Task: estimate the SG4 result for a (100)-oriented surface of ordered Cd0.4Hg0.4Zn0.2Se in I-4m2 (8.5-Å-thick slab).
Answer: calculated VBM–CBM gap 0.90 eV

Task: estimate the PBEsol+DMFT result for GeMn2Se4 in I-42m (remark: not the ground state).
Answer: calculated VBM–CBM gap 2.04 eV

Task: estimate the DFT-LDA result for BeLiSb in P4/nmm.
Answer: calculated VBM–CBM gap 0.69 eV

Task: estimate the r2SCAN+D3(BJ) result for Fr2RbSb in P6_3/mmc.
Answer: calculated VBM–CBM gap 0.16 eV

Task: estimate the HSE06 hybrid DFT result for a (111)-oriented surface of Mg2OSc6 in Fm-3m (20.8-Å-thick slab).
Answer: calculated VBM–CBM gap 0.00 eV

Task: estimate the DFT-LDA result for Mg4Cu2AuGe in C2/m.
Answer: calculated VBM–CBM gap 0.00 eV

Task: estimate the r2SCAN meta-GGA result for ordered Hg0.5Zn0.5S in Pmn2_1.
Answer: calculated VBM–CBM gap 0.87 eV

Q: What does GGA-PBEsol give for the (10-10) surface of Mn2AlO6 in P-31m (12.2 Å film)?
A: The calculated VBM–CBM gap is 0.00 eV.